Crystal, Space group, Case, Functional, Remark, Result
tin monotelluride, No. 62, -, r2SCAN, -, magnetic moment 0.0 μB/atom
PdMg2Ca, No. 63, -, r2SCAN, -, density 3.51 g/cm³; energy above competing phases -10 meV/atom; cohesive energy 2.88 eV/atom; states at Fermi level 0.54 per eV per atom
Sc2LuNdO6, No. 31, -, DD-RSH-CAM, 4f levels left out, calculated excess of the least direct gap over the band gap by DD-RSH-CAM 0.07 eV
ScHO, F-43m, -, r2SCAN, -, volume 10 Å³/atom
Au2Ta(11-22), No. 191, -, r²SCAN+rVV10, -, work function 4.9 eV
MgAl14O30N2H6, No. 2, -, r²SCAN+rVV10, -, bulk modulus 103 GPa
Cu2CdSiS4, Pc, -, "Boltzmann transport at a constant relaxation time (r²SCAN's bands fitted to HSE06's, with spin-orbit coupling)", -, ratio of the best axis's peak power factor with electrons at 600 K to the worst axis's at that doping 1.2; ratio of the best axis's peak power factor with holes at 600 K to the worst axis's at that doping 2.1; complexity factor with 10²¹ holes per cm³ at 600 K 1.4
Sr3NaCBr3, No. 214, -, HSE06, -, calculated least direct gap 0.94 eV
Ga2La, No. 191, -, "phonons alone in r²SCAN, at 300 K", -, mean free path of electrons at 300 K in r2SCAN 4.0 nm
MoTi23N25Br12F11, No. 25, -, r²SCAN+rVV10, -, bulk modulus 46 GPa
MoKF4, No. 14, -, r2SCAN, -, calculated band gap 2.5 eV
Li2SiAs2, No. 43, -, r2SCAN, -, bulk modulus 46 GPa
PaBi3Ca2Sr2O12, No. 1, -, HSE06, -, formation energy -2.3 eV/atom
Bi2Ag4O5, No. 25, -, r2SCAN, -, formation energy -0.6 eV/atom
GaSc2GeO2(101), No. 123, -, PBEsol, -, work function 4.0 eV
PrNaGeTeS2(01-13), No. 156, -, r²SCAN+rVV10, -, surface energy 0.5 J/m2
MgBeSe2, R3m, -, r²SCAN+rVV10, -, volume 21 Å³/atom
Pd3Zn4, Immm, -, r2SCAN, -, bulk modulus 150 GPa
hafnium tritelluride(001), No. 11, -, r²SCAN+rVV10, -, surface energy 0.2 J/m2
NaTaSe2, P63/mmc, -, HSE06, -, calculated band gap 0.9 eV
B2AsP, I-42d, temperature: 300, HSE06, -, lattice thermal conductivity along c at 300 K by the Boltzmann equation in HSE06 290.59 W/(m K)
Mg9Fe3Al8Si12O48, C2, -, "r²SCAN+U, quasi-harmonic to first order", -, mean linear thermal expansion at 300 K by r2SCAN+U 9.6 10⁻⁶/K; mean linear thermal expansion from 300 to 1000 K by r2SCAN+U 11.3 10⁻⁶/K; mean Grüneisen parameter at 300 K by r2SCAN+U 1.71; thermal pressure coefficient at 300 K by r2SCAN+U 4.93 MPa/K
BeB2CN4, I-42m, -, HSE06, -, energy above competing phases 72 meV/atom
PbBa2TlO6, No. 53, -, "r²SCAN+rVV10, from the Fermi surface", -, mean plasma frequency 2.30 eV
SnGaZnAs3(100), No. 20, -, r2SCAN, -, surface energy 0.8 J/m2
ZnMg2O3, No. 164, temperature: 300, r2SCAN, -, lattice thermal conductivity in its best direction at 300 K by the Boltzmann equation in r2SCAN 14.27 W/(m K); mean lattice thermal conductivity with one isotope of each element at 300 K by the Boltzmann equation in r2SCAN 12.92 W/(m K); share of the heat-carrying phonons' scattering that is by four-phonon collisions at 300 K by the Boltzmann equation in r2SCAN 9.7 %; free path beyond which half of the heat is carried at 300 K by the Boltzmann equation in r2SCAN 12.5 nm; lattice thermal conductivity along a at 300 K by the Boltzmann equation in r2SCAN 14.27 W/(m K); lattice thermal conductivity along b at 300 K by the Boltzmann equation in r2SCAN 14.27 W/(m K)
CdHgTi3, No. 107, start: r²SCAN, G0W0 from r²SCAN, -, lifetime of electrons at 2 eV by G0W0 3.3 fs; inelastic mean free path of electrons at 2 eV by G0W0 0.7 nm; lifetime of holes at 2 eV by G0W0 3.3 fs; inelastic mean free path of holes at 2 eV by G0W0 1.1 nm; inelastic mean free path of electrons at 5 eV by G0W0 0.6 nm
SnMgSb2, No. 122, -, r2SCAN, -, density 4.61 g/cm³; energy above competing phases 6 meV/atom; cohesive energy 2.73 eV/atom
NbKTe2, No. 194, -, HSE06, -, calculated least direct gap 0.92 eV
Mo4Ti3C7, No. 166, -, anisotropic Eliashberg theory in r²SCAN, -, superconducting temperature by anisotropic Eliashberg theory in r2SCAN 0.0 K
osmium digermanide, No. 12, -, r2SCAN, -, root-mean-square Fermi velocity 1.99 10⁵ m/s; plasma frequency along a 0.74 eV; plasma frequency along b 0.64 eV; plasma frequency along c 1.05 eV
NbAgCs2Te4, No. 70, -, HSE06, -, calculated least direct gap 2.08 eV; calculated band gap with spin-orbit coupling 1.81 eV